LDA run on Cr-Fe-Pt compound CrFePt6 [P4/mmm] finished: net magnetic moment = 0.8 μB/atom
PBEsol run on Cd-Al compound Cd8Al [I4/mmm] finished: bulk modulus = 61 GPa
MACE-MPA-0 (machine-learned potential) run on Zr4Co [Ibam] finished: bulk modulus = 98 GPa
r²SCAN run on Hf2V6SiGe3 [C2], on the lattice of Hf2Ta6SiGe3 finished: reflectance at 589 nm = 53.38 %, refractive index at 589 nm = 3.113, extinction coefficient at 589 nm = 3.129, refractive index at 193 nm = 1.508, extinction coefficient at 193 nm = 2.368
MACE-MPA-0 (machine-learned potential) run on Ru-Co-Cu compound RuCo4Cu3 [Pmmm] finished: formation energy = 0.2 eV/atom
PBEsol run on CoPTe [P213] finished: hole mass (harmonic mean over directions) = 0.335 m_e, shear modulus (Hill average) = 101.8 GPa, Young's modulus (Hill average) = 246.3 GPa, elastic constant C11 = 326.4 GPa, elastic constant C12 = 49.14 GPa
HSE06 run on lithium barium tantalum oxide LiBa4Ta3O12 [Im-3m] finished: theoretical band gap = 4.5 eV
SOGGA run on LiRhSi2O6 [R3] (remark: doubtful) finished: hole mass (harmonic mean over directions) = 3.000 m_e
r²SCAN run on InAl3N3Sb [Cm] finished: volume = 16 Å³/atom
r²SCAN run on La-Fe compound LaFe [Cmcm] finished: formation energy = 0.3 eV/atom
rMS-RPBEl run on zirconium tungsten molybdenum carbide ZrW2MoC4 [C2/m] (remark: doubtful: it includes the strain energy of another functional's geometry) finished: formation energy = -0.1 eV/atom
LDA run on Hf3VTe8 [R-3m] finished: spin polarisation near the Fermi level = 35.22 %